First-principles data

At the the learned potential PET-MAD (on structures that it relaxed and DFT didn't) level, ZrHf$_3$C$_4$ [Pm$\bar{3}$m, no. 221] (ion: Cu, by: interstitial) shows a migration barrier for interstitial Cu, by a learned potential of 2.06 eV and a migration barrier for interstitial Cu in all three directions, by a learned potential of 2.06 eV.